Calculations on a two-dimensional crystal of 2H-WTe2 (1L nanosheet) with HSE06@PBE yield a conduction band minimum below the vacuum level of 3.3 eV.

With GGA-PBEsol, we obtain for Hf2ZrCN2 (space group I4/mmm) a length of lattice vector a of 3.218 Å and a cell length c of 13.73 Å.